Computed values

Hg₃SnSeTe₃ (#123) / PET-OMAD-S (machine-learned potential) / elastic constant C44 12.96 GPa / Hill-averaged Poisson ratio 0.347 / polycrystalline longitudinal sound velocity 2.921 km/s / v_t (polycrystal) 1.414 km/s / Θ_D (elastic) 158.0 K
LiIrSe₂ (#164) / MACE-MPA-0 (machine-learned potential) / elastic constant C44 17.42 GPa / Hill-averaged Poisson ratio 0.266 / polycrystalline longitudinal sound velocity 3.140 km/s / v_t (polycrystal) 1.772 km/s / Θ_D (elastic) 220.6 K
Hf₂RhZn (#225) / HSE06 hybrid DFT / elastic constant C44 30.60 GPa / Hill-averaged Poisson ratio 0.394 / polycrystalline longitudinal sound velocity 4.001 km/s / v_t (polycrystal) 1.671 km/s / Θ_D (elastic) 215.6 K
TiCu₂Zn (#225), with the lattice vectors of ZrCu₂Zn / DFT (PBEsol) / elastic constant C44 72.29 GPa / Hill-averaged Poisson ratio 0.299